Task: estimate the optB88-vdW result for ordered Mg$_{0.5}$Cd$_{0.5}$Te [P4/mmm, No. 123] (superlattice with 1/1 periodicity).
Answer: average volume per atom 28.3 Å³/atom

Q: What does rVV10 give for a sheet of VSe$_2$H (two monolayers in the same orientation, selenium above selenium)?
A: The binding energy per unit area between the two layers is 0.330 J/m2.

Task: estimate the r2SCAN result for VGd$_2$AsO$_8$ [Pmma, No. 51] (superlattice with 2/2 periodicity).
Answer: calculated electronic band gap 3.74 eV

Task: estimate the r2SCAN result for ordered CaPbAs$_{0.5}$P$_{0.5}$ [P4mm, No. 99].
Answer: second-order elastic constant C$_{33}$ 70.89 GPa, second-order elastic constant C$_{44}$ 19.66 GPa, ν$_H$ 0.273, aggregate compressional wave velocity V$_P$ 3.551 km/s, polycrystalline shear wave velocity 1.986 km/s and θ$_D$ from the mean sound velocity 216.3 K

Q: What does rSCAN give for NiSiGe [P4/nmm, No. 129] (superlattice with 1/1 periodicity)?
A: The DOS within ~0.4 eV of E$_F$ is 0.301 states/eV per atom.

Q: What does r2SCAN-L give for AuSn [P6/mmm, No. 191] (superlattice with 2/2 periodicity)?
A: The DOS within ~0.4 eV of E$_F$ is 0.495 states/eV per atom.

Q: What does MACE-MPA-0 (machine-learned potential) give for BaHOBr [P6$_3$mc, No. 186]?
A: The ΔH$_f$ is -2.17 eV per atom.

Task: estimate the optPBE-vdW result for Sn$_2$Au$_2$Ca [C2/m, No. 12].
Answer: calculated electronic band gap 0.00 eV

Task: estimate the WC result for ordered Si$_{0.5}$Sn$_{0.5}$ [F$\bar{4}$3m, No. 216].
Answer: K$_0$ 62 GPa

Q: What does r2SCAN give for SnTiO$_4$ [Pca2$_1$, No. 29] (superlattice with 2/2 periodicity)?
A: The crystal density is 5.768 g/cm³, the mean nearest-neighbour distance is 1.951 angstrom, the cell parameter a is 5.633 angstrom, the b-axis lattice constant is 9.289 angstrom, the unit cell dimension c is 5.075 angstrom and the mean nearest-neighbour (NN) distance of titanium for a coordination number of 6 is 1.976 angstrom.

Task: estimate the PBEsol+DMFT result for Hf2Ti2PdCu [Cmm2] (2 + 2 superlattice).
Answer: maximum long-time d-shell magnetic moment in the paramagnetic phase 0.112 Bohr magnetons, largest instantaneous d-shell moment m$_{inst}$ 1.660 Bohr magnetons and effective mass enhancement 1.093

Q: What does r2SCAN give for ordered Ta$_{0.5}$Nb$_{0.5}$As$_2$ [P2/c, No. 13] (superlattice with 2/2 periodicity)?
A: The calculated electronic band gap is 0.00 eV.

Task: estimate the PBEsol result for α-ditantalum carbide [P$\bar{3}$m1, No. 164].
Answer: K$_0$ 273 GPa

Task: estimate the PET-OMAD-S (machine-learned potential) result for SnAg$_2$AsS$_4$ [P1, No. 1].
Answer: θ$_D$ from the mean sound velocity 233.3 K

Q: What does TM give for Am2O2BrCl [P21/m] (2 + 2 superlattice) (remark: doubtful)?
A: The DOS within ~0.4 eV of E$_F$ is 1.513 states/eV per atom and the largest local spin magnetic moment μ$_{spin}$ is 5.922 Bohr magnetons.

Task: estimate the SevenNet-l3i5 (machine-learned potential) result for CoRhWMo [Pmmm, No. 47] (superlattice with 1/1 periodicity).
Answer: average volume per atom 13.9 Å³/atom